With WC, we obtain for Zn$_{3}$STe$_{2}$ (Imm2) a calculated energy band gap of 1.08 eV.
With PBEsol+SOC, we obtain for P substituting for Cu in delafossite CuAlO2 (R-3m) (1 in 13) a cell spin magnetic moment of 1.996 Bohr magnetons, a largest local magnetic moment (spin contribution) of 0.367 Bohr magnetons and a maximum magnitude of the site-projected orbital moment of 0.006 Bohr magnetons.